formula & symmetry & case & theory & remark & result \\
\hline
TaSTe & - & two-dimensional structure, parallel-stacked bilayer, S on top of S & LDA & - & calculated band gap 0.00 eV \\
indium(II) selenide (InSe) & - & two-dimensional structure, 2L, θ = 180°, Se-over-hollow registry & PBEsol+D3(BJ) & - & ionization potential 5.45 eV \\
Co3N & P6322 & - & PBEsol & - & magnetic moment 0.61 μB/atom \\
niobium(IV) sulfide (NbS$_{2}$) & - & two-dimensional structure, bilayer, 180° twist, S on top of Nb & vdW-DF-cx & - & density of states within about 0.2 eV of the Fermi level 0.844 states/eV per atom \\
RuPtNi$_{2}$Si$_{4}$ & Pm & - & PBEsol & - & density of states within about 0.4 eV of the Fermi level 0.317 states/eV per atom \\
molybdenum(IV) selenide (MoSe$_{2}$) & - & two-dimensional structure & LDA & - & ionization potential 5.57 eV \\
Ca$_{2}$AsH & P4/mmm & - & PBEsol & - & volume 21.3 Å³/atom \\
ordered In$_{0.5}$Ga$_{0.5}$P$_{0.5}$Sb$_{0.5}$ & Pmm2 & - & PBE & - & volume 28.1 Å³/atom \\
Bi$_{2}$SeTe$_{2}$ & - & two-dimensional structure, bilayer, 0° twist, Te atop Bi & PBE & doubtful & electron affinity 5.14 eV \\
ordered Ba$_{0.5}$Sr$_{0.5}$ZrO$_{3}$ & P4/mmm & - & PBE & doubtful: it includes the strain energy of another functional's geometry & formation energy -3.27 eV/atom \\
Sb2Se2Te & - & sheet, two layers, turned 180°, Se over Se & PBE+D3(BJ) & - & binding energy of the two layers 0.220 J/m² \\
Ti$_{2}$PdPtGeSi & Pmm2 & superlattice, 1/1 stacking & LDA & - & formation energy -0.81 eV/atom \\
ordered Sn$_{0.25}$Ge$_{0.25}$Si$_{0.5}$O$_{2}$ & Pm & superlattice, 2/2 stacking & rigid-ion Morse (force field) & - & volume 9.5 Å³/atom \\
Co$_{2}$AgPd & P-6m2 & superlattice, 1/1 stacking & PBEsol & - & formation energy 0.29 eV/atom \\
BiSbSTe2 & - & sheet, two layers, turned 180°, Te over S & PBE+D3(BJ) & - & lattice constant a 4.167 Å; mean distance to the nearest neighbour 2.958 Å; height between the outermost atoms 16.84 Å; spacing of the two layers' centres 9.884 Å \\
PbSiGe$_{2}$ & P3m1 & - & SCAN & - & density of states within about 0.4 eV of the Fermi level 0.125 states/eV per atom \\